DFT results

r2SCAN gives Ta6W5Mo (Immm, orthorhombic) an E_f of -0.11 eV atom⁻¹.

PBEsol gives LaAu2ZnSb (P4/nmm, tetragonal) an E_f of -0.60 eV atom⁻¹.

MACE-MPA-0 (machine-learned potential) gives TaRhAu (I4mm) an E_f of -0.38 eV atom⁻¹.

vdW-DF2 gives Zn6MnO8 (Fm-3m, cubic) (remark: doubtful: it includes the strain energy of another functional's geometry) an E_f of -1.56 eV atom⁻¹.

RPA@r2SCAN gives HfTiMoPd (P4mm, tetragonal) an E_f of -0.41 eV atom⁻¹.

SG4 gives ZnAl4As4Se (R3m, rhombohedral) an E_f of -0.41 eV atom⁻¹.

r2SCAN predicts that CrPt2 (Cmcm, orthorhombic) has an E_f of -0.29 eV atom⁻¹.

SevenNet-0 (machine-learned potential) gives Zr6CSb (R-3, rhombohedral) an E_f of -0.42 eV atom⁻¹.

LDA predicts that Ta3NbRu2 (C2/m, monoclinic) (remark: doubtful: it includes the strain energy of another functional's geometry) has an E_f of -0.22 eV atom⁻¹.

rev-vdW-DF2 gives Hf2ZrSnS8 (P-1, triclinic) (P-1 ordering) an E_f of -1.39 eV atom⁻¹.

HSE06 predicts that Fe2Co5Ni (I4/mmm, tetragonal) has an E_f of -0.17 eV atom⁻¹.

HSE06 gives Ti4CoAg3 (P4/mmm) an E_f of -0.04 eV atom⁻¹.

r2SCAN+rVV10 predicts that Ge3SbO4F3 (R3, rhombohedral) has an E_f of -1.65 eV atom⁻¹.

PBEsol gives Y2RuPt3Si4 (P-4m2, tetragonal) an E_f of -1.14 eV atom⁻¹.

r2SCAN gives CaHfCl6 (R-3) an E_f of -2.34 eV atom⁻¹.

PBEsol+SOC gives SrRu2Sn2 (I4/mmm) (remark: doubtful: it includes the strain energy of another functional's geometry) an E_f of -0.20 eV atom⁻¹.

r2SCAN gives FeCuNi3 (Imm2, orthorhombic) an E_f of -0.01 eV atom⁻¹.

r2SCAN gives MnRhAu (P4/nmm, tetragonal) an E_f of -0.23 eV atom⁻¹.

RPA@PBEsol gives CrV2NbN4 (R3m, rhombohedral) (remark: doubtful: it includes the strain energy of another functional's geometry) an E_f of -0.85 eV atom⁻¹.

HSE06 gives In3B3PSb5 (Pmm2, orthorhombic) (remark: doubtful: it includes the strain energy of another functional's geometry) an E_f of 0.67 eV atom⁻¹.

SCAN gives TiTaMoIr (F-43m) (remark: doubtful: it includes the strain energy of another functional's geometry) an E_f of -0.74 eV atom⁻¹.

r2SCAN predicts that BaPbAs (P2_1/m, monoclinic) has an E_f of -0.76 eV atom⁻¹.

r2SCAN gives YNiIn (C2/m, monoclinic) an E_f of -0.53 eV atom⁻¹.

AM05 gives LaPt2Ge2 (I4/mmm, tetragonal) (remark: doubtful: it includes the strain energy of another functional's geometry) an E_f of -0.88 eV atom⁻¹.

PBEsol gives LaTiAl2O6 (P4/mmm, tetragonal) an E_f of -2.90 eV atom⁻¹.

PBEsol gives Mg3Zr4Al (P4/mmm, tetragonal) an E_f of 0.00 eV atom⁻¹.

Experimentally, Ni3Si (Pm-3m) has a formation enthalpy of -149.1 kJ/mol, or -0.3863 eV/atom (298 K). r2SCAN gives L12 trinickel silicide an E_f of -0.44 eV atom⁻¹.

PBEsol predicts that Sb3Cl14Br (I4/m, tetragonal) has an E_f of -0.63 eV atom⁻¹.

Experiment gives CdSe (α, P63mc) a formation enthalpy of -143.1 kJ/mol (298.15 K, selected value from second and third law evaluations, vapour pressure and EMF). PBEsol gives zinc-blende CdSe (F-43m) (remark: doubtful: it includes the strain energy of another functional's geometry) an E_f of -0.57 eV atom⁻¹.

PBEsol predicts that Ag2Cu4Ni3Sn3 (P3m1, trigonal) has an E_f of -0.03 eV atom⁻¹.

PBEsol gives SrCo2GeP (Fmm2) (Fmm2 order) an E_f of -0.68 eV atom⁻¹.

LDA gives TaVS4 (C2/m, monoclinic) (remark: doubtful: it includes the strain energy of another functional's geometry) an E_f of -1.27 eV atom⁻¹.